First-principles data

* tetragonal Sc8Ag4Ga3Sn(100) surface [P4/mmm]: DFT-r2SCAN surface energy 1.52 J/m²
* W6OBr3Cl7 [R32], (10-17) surface: r2SCAN+rVV10 (remark: perhaps lowered by a distortion) surface energy 1.08 J/m²
* hexagonal ScNbCoAl3(10-10) surface [P6_3mc]: DFT-r2SCAN surface energy 1.80 J/m²
* tetragonal VNiB3(001) surface [I4_1/amd], no spin: DFT-r2SCAN surface energy 1.88 J/m²
* Mg2Be17 [R-3m], (21-31) surface: DFT-r2SCAN surface energy 1.83 J/m²
* tetragonal MgAs2(211) surface [I4_122]: DFT-r2SCAN (remark: may be polar) surface energy 0.66 J/m²
* orthorhombic La2Pd3Ge5(010) surface [Ibam]: DFT-r2SCAN surface energy 1.11 J/m²
* cubic Mn7O8(210) surface [Fm-3m]: DFT-r2SCAN surface energy 1.03 J/m²
* hexagonal BiZr3N2(0001) surface [P6_3/mmc]: DFT-r2SCAN surface energy 0.48 J/m²
* orthorhombic PtSbAs(001) surface [Pbca]: r2SCAN+rVV10 surface energy 1.15 J/m²
* triclinic Ba12Zn11PdZr2S28(10-2) surface [P1]: DFT-r2SCAN (remark: perhaps lowered by a distortion) surface energy 0.55 J/m²
* Ti3Mo2GeC4 [P63/mmc], (0001) surface: DFT-r2SCAN surface energy 1.79 J/m²
* tetragonal Nb5Re2Os(112) surface [I4/mmm]: DFT-r2SCAN surface energy 3.10 J/m²
* rhombohedral CoZn3Ga(21-31) surface [R-3m], no spin: DFT-r2SCAN surface energy 1.27 J/m²
* rhombohedral Ba4Ce2BiNbO12(10-14) surface [R-3]: DFT-r2SCAN surface energy 0.69 J/m²
* trigonal Mn2Ni3In(11-20) surface [P-3m1]: DFT-r2SCAN surface energy 1.60 J/m²